near-interfacial V_O defect with one F atom added, a-HfO2 on a-InGa3Zn2O8, z = 2.5 Å into amorphous InGa3Zn2O8, with z = 0 at interface 1
functional: r2SCAN
remark: one site in one model; shallow levels aren't counted
stable defect charge from VBM to CBM of amorphous InGa3Zn2O8: 1 e

V_O–2H complex near the interface of a-Al2O3 on a-InGa3Zn2O8, z = 0.7 Å into amorphous Al2O3, with z = 0 at interface 1
functional: HSE06
remark: one site in one model; shallow levels aren't counted; the passivant doesn't stay bonded at the defect; includes a wider rearrangement of the stack
stable defect charge from VBM to CBM of amorphous InGa3Zn2O8: 4 e